First-principles data

Calculations on an O atom (bonded to 2 Ga and 1 Zn; to 2 Ga without the defect; 3.26 Å from the defect) at interstitial H (charge -1; as a hydroxyl; nearest metals Ga at 2.2 Å, Ga at 2.7 Å, Ga at 2.7 Å, Ga at 2.8 Å and In at 3.0 Å) in amorphous oxide with a metal composition of In:Ga:Zn = 1:4:1 with LAK on r2SCAN geometries (remark: such values missed their lab check; a learned potential made the glass; metals trap two of the electrons, and in HSE06 such forms are almost never as stable as charge +1; includes a lasting rearrangement of the glass) yield a C_Q(¹⁷O) of 4.76 MHz.

Calculations on W on Hf's site in HfO2 (space group Pca21) (charge -3, spin 1/2, about C1 symmetry, nucleus: Hf with 7 O at 2.06 to 2.20 Å, 3.48 Å from the atom with the most spin) with HSE06 (remark: the electron may be partly the host's own) yield a Voronoi atomic spin population ρ of 0.003 electrons and an integrated d spin density inside the atomic PAW sphere of 0.002 electrons.

Calculations on the Rh3 cluster on a (101)-oriented α-cristobalite SiO2 substrate with NH2 at an areal density of 4.9 nm⁻² (most favorable adsorption geometry found, cluster unreacted with the surface) with rev-vdW-DF2 (remark: the same calculation in r2SCAN+rVV10 missed its lab check; rests on an intact structure that is metastable against reacting with the surface; the surface is metastable, as it has a lower form) yield an energy per atom to break the cluster up completely into isolated adatoms on the surface of 0.62 eV, an E/atom above the bulk metal of 3.01 eV and a binding energy per atom relative to free atoms (positive = bound) of 3.10 eV.

Calculations on a •N≡Si2Ga dangling bond with an added F, near the interface of Si3N4 on polar-face GaN (1.3 Å deep in a-Si3N4 on Ga-face GaN (0001), interface 1) with TASK (remark: one site in one model; shallow levels aren't counted; a lower structure may be missing; the passivant doesn't stay bonded at the defect; the defect moves or rebonds away from this site) yield a thermodynamically stable charge state for EF at the GaN valence band maximum of -1 e and a q(EF = E_CBM), GaN of -2 e.